ordered Hf₀.₅Zr₀.₅O₂ (Pc), oxygen monovacancy adjacent to silicon at the hafnium position (V_{O}–Si_{Hf}), at an O site coordinated by 2 Hf and 2 Zr (mean distance 2.19 Å), magnetic moment 1 μB in charge state +1 and 0 μB in charge state 0, metastable configuration in charge state 0
functional: r²SCAN
remark: one charge is never the lowest (negative U); such barriers missed their lab check, and real ones can be far lower
height of the crossing point above the initial-state minimum in the configuration coordinate diagram, electron capture at q = +1: 0.03 eV
Eb (Marcus), electron capture, q = +1: 0.02 eV